Simulation summary

La4N2Te3 in C2/m, 300 K; r2SCAN+rVV10; 3rd-order/2nd-order force ratio in percent for thermal displacements with classical statistics: 15; percent of heat-carrying phonon scattering due to four-phonon processes: 9; percentage of κ_lat carried by phonon coherences: 5
Sr2Ca(BO3)2 in C2/m, at 600 K; DFT (r2SCAN); 3rd-order/2nd-order force ratio in percent for thermal displacements with classical statistics: 19; percent of heat-carrying phonon scattering due to four-phonon processes: 21; percentage of κ_lat carried by phonon coherences: 30
Al2GeTe in I-42d, 600 K; r2SCAN+rVV10; 3rd-order/2nd-order force ratio in percent for thermal displacements with classical statistics: 25; percent of heat-carrying phonon scattering due to four-phonon processes: 18; percentage of κ_lat carried by phonon coherences: 2
Ba2CaWO6 in C2/m, 300 K; DFT (r2SCAN); 3rd-order/2nd-order force ratio in percent for thermal displacements with classical statistics: 16; percent of heat-carrying phonon scattering due to four-phonon processes: 26; percentage of κ_lat carried by phonon coherences: 27
orthorhombic ZnCl2, 300 K; r2SCAN+rVV10; 3rd-order/2nd-order force ratio in percent for thermal displacements with classical statistics: 24; percent of heat-carrying phonon scattering due to four-phonon processes: 21; percentage of κ_lat carried by phonon coherences: 15
ZrIrBi in F-43m, at 600 K; DFT (r2SCAN); 3rd-order/2nd-order force ratio in percent for thermal displacements with classical statistics: 19; percent of heat-carrying phonon scattering due to four-phonon processes: 7; percentage of κ_lat carried by phonon coherences: 1
Sr2In2O5 in C2/m, 300 K; DFT (r2SCAN); 3rd-order/2nd-order force ratio in percent for thermal displacements with classical statistics: 16; percent of heat-carrying phonon scattering due to four-phonon processes: 6; percentage of κ_lat carried by phonon coherences: 8
Ta2Pd3S8 in Pbam, 600 K; DFT (r2SCAN); 3rd-order/2nd-order force ratio in percent for thermal displacements with classical statistics: 22; percent of heat-carrying phonon scattering due to four-phonon processes: 10; percentage of κ_lat carried by phonon coherences: 2
SrCuScTe2Se in Cmcm, 600 K; r2SCAN+rVV10; 3rd-order/2nd-order force ratio in percent for thermal displacements with classical statistics: 30; percent of heat-carrying phonon scattering due to four-phonon processes: 16; percentage of κ_lat carried by phonon coherences: 19
CaRh2O4 in Pnma, 300 K; DFT (r2SCAN); 3rd-order/2nd-order force ratio in percent for thermal displacements with classical statistics: 13; percent of heat-carrying phonon scattering due to four-phonon processes: 19; percentage of κ_lat carried by phonon coherences: 3
Co2Al5 in P63/mmc, 600 K; DFT (r2SCAN); 3rd-order/2nd-order force ratio in percent for thermal displacements with classical statistics: 19; percent of heat-carrying phonon scattering due to four-phonon processes: 7; percentage of κ_lat carried by phonon coherences: 15
palladinite (PdO), 300 K; DFT (r2SCAN); 3rd-order/2nd-order force ratio in percent for thermal displacements with classical statistics: 14; percent of heat-carrying phonon scattering due to four-phonon processes: 9; percentage of κ_lat carried by phonon coherences: 0.00
InSbSe in Pm, 600 K; r2SCAN+rVV10; 3rd-order/2nd-order force ratio in percent for thermal displacements with classical statistics: 27; percent of heat-carrying phonon scattering due to four-phonon processes: 23; percentage of κ_lat carried by phonon coherences: 3
Ga2TeSe4 in I4/m, 300 K; r2SCAN+rVV10; 3rd-order/2nd-order force ratio in percent for thermal displacements with classical statistics: 17; percent of heat-carrying phonon scattering due to four-phonon processes: 7; percentage of κ_lat carried by phonon coherences: 1
MgBe2Te3 in Cc, 300 K; r2SCAN+rVV10; 3rd-order/2nd-order force ratio in percent for thermal displacements with classical statistics: 19; percent of heat-carrying phonon scattering due to four-phonon processes: 10; percentage of κ_lat carried by phonon coherences: 1
Ti2Ni2SnSb in I-42d, 300 K; DFT (r2SCAN); 3rd-order/2nd-order force ratio in percent for thermal displacements with classical statistics: 16; percent of heat-carrying phonon scattering due to four-phonon processes: 4; percentage of κ_lat carried by phonon coherences: 3
NbO2F in Cc, 300 K; DFT (r2SCAN); 3rd-order/2nd-order force ratio in percent for thermal displacements with classical statistics: 15; percent of heat-carrying phonon scattering due to four-phonon processes: 16; percentage of κ_lat carried by phonon coherences: 17
Ag2Sc2ZrS6 in P-31m, 300 K; DFT (r2SCAN); 3rd-order/2nd-order force ratio in percent for thermal displacements with classical statistics: 20; percent of heat-carrying phonon scattering due to four-phonon processes: 25; percentage of κ_lat carried by phonon coherences: 31
Ba2Ge2Se5 in Pnma, at 300 K; r2SCAN+rVV10; 3rd-order/2nd-order force ratio in percent for thermal displacements with classical statistics: 20; percent of heat-carrying phonon scattering due to four-phonon processes: 6; percentage of κ_lat carried by phonon coherences: 13
La7Mo7O30 in R-3, 300 K; r2SCAN+U; 3rd-order/2nd-order force ratio in percent for thermal displacements with classical statistics: 15; percent of heat-carrying phonon scattering due to four-phonon processes: 5; percentage of κ_lat carried by phonon coherences: 24
Na4CoTeO6 in P2/c, at 300 K; r2SCAN+U; 3rd-order/2nd-order force ratio in percent for thermal displacements with classical statistics: 17; percent of heat-carrying phonon scattering due to four-phonon processes: 11; percentage of κ_lat carried by phonon coherences: 12
AgZnGaS3 in Cm, 600 K; DFT (r2SCAN); 3rd-order/2nd-order force ratio in percent for thermal displacements with classical statistics: 29; percent of heat-carrying phonon scattering due to four-phonon processes: 40; percentage of κ_lat carried by phonon coherences: 12
Ca2Sc2Si2O in I4/mmm, 300 K; DFT (r2SCAN); 3rd-order/2nd-order force ratio in percent for thermal displacements with classical statistics: 14; percent of heat-carrying phonon scattering due to four-phonon processes: 7; percentage of κ_lat carried by phonon coherences: 2
CaLaNS in R3m, 600 K; DFT (r2SCAN); 3rd-order/2nd-order force ratio in percent for thermal displacements with classical statistics: 21; percent of heat-carrying phonon scattering due to four-phonon processes: 16; percentage of κ_lat carried by phonon coherences: 9
Co2Si-type Ni2Ge, 600 K; DFT (r2SCAN); 3rd-order/2nd-order force ratio in percent for thermal displacements with classical statistics: 30; percent of heat-carrying phonon scattering due to four-phonon processes: 17; percentage of κ_lat carried by phonon coherences: 32
BaCaMgBi2 in Cmc21, 600 K; r2SCAN+rVV10; 3rd-order/2nd-order force ratio in percent for thermal displacements with classical statistics: 27; percent of heat-carrying phonon scattering due to four-phonon processes: 18; percentage of κ_lat carried by phonon coherences: 11
pre-perovskite PbTiO3 in I4/m, at 300 K; DFT (r2SCAN); 3rd-order/2nd-order force ratio in percent for thermal displacements with classical statistics: 16; percent of heat-carrying phonon scattering due to four-phonon processes: 23; percentage of κ_lat carried by phonon coherences: 29
wurtzite InSb in P63mc, 300 K; r2SCAN+rVV10; 3rd-order/2nd-order force ratio in percent for thermal displacements with classical statistics: 19; percent of heat-carrying phonon scattering due to four-phonon processes: 27; percentage of κ_lat carried by phonon coherences: 0.00
stannite-type Cu2CoSiS4, 300 K; DFT (r2SCAN); 3rd-order/2nd-order force ratio in percent for thermal displacements with classical statistics: 19; percent of heat-carrying phonon scattering due to four-phonon processes: 14; percentage of κ_lat carried by phonon coherences: 1
Ca2PdO4 in Pbam, 300 K; DFT (r2SCAN); 3rd-order/2nd-order force ratio in percent for thermal displacements with classical statistics: 15; percent of heat-carrying phonon scattering due to four-phonon processes: 6; percentage of κ_lat carried by phonon coherences: 2
spinel CdIn2O4, 600 K; DFT (r2SCAN); 3rd-order/2nd-order force ratio in percent for thermal displacements with classical statistics: 25; percent of heat-carrying phonon scattering due to four-phonon processes: 10; percentage of κ_lat carried by phonon coherences: 7
BaCaVO(PO4)2 in P21/c, at 600 K; r2SCAN+U; 3rd-order/2nd-order force ratio in percent for thermal displacements with classical statistics: 20; percent of heat-carrying phonon scattering due to four-phonon processes: 16; percentage of κ_lat carried by phonon coherences: 57